Simulation summary

In5GaP2As4 (P4mm) by r²SCAN → cell volume per atom 21.7 Å³/atom